Computed values

Nb1 Re4 Ta2 (space group C2/m) | vdW-DF2 | DOS within ~0.2 eV of E$_{F}$: 0.690 states/eV per atom